Calculated properties

r2SCAN meta-GGA run on GeIn2MgN4 [I-42m, tetragonal] finished: bulk modulus K = 149 GPa
B1WC run on silver tin lead bromide (Ag2SnPbBr6) [Cm, monoclinic], +1% biaxial strain in the (001) plane finished: calculated lowest direct bandgap = 3.653 eV
DFT (PBEsol) run on TlPS2Se2 [C2] finished: cell volume per atom = 26 Å3/atom
SevenNet-l3i5+D3(BJ) (machine-learned potential) run on Zr3S2Se4 [R3], at 1.5 GPa finished: wavenumber of the lowest-lying optical phonon at the Brillouin zone centre (negative if imaginary) = 70.32 cm-1
AM05 run on AlAsCa2O6 [Fm-3m, cubic] (remark: doubtful) finished: harmonic average of the effective mass of holes over crystal directions = 0.919 m_0
MACE-MPA-0 (machine-learned potential) run on AsCd2P3Si2 [C2, monoclinic] finished: ΔEf = -0.2 eV atom⁻¹
r2SCAN meta-GGA run on magnesium orthosilicate (Mg2SiO4) [P-3m1, trigonal], +1% biaxial strain in the (0001) plane finished: E(ε) − E(0) = 1.554 meV atom⁻¹, half-trace of the in-plane stress tensor (compression negative) = 2.345 GPa
mTASK run on zinc cadmium oxide (Zn3CdO4) [P-43m, cubic] finished: me* = 0.20 m_0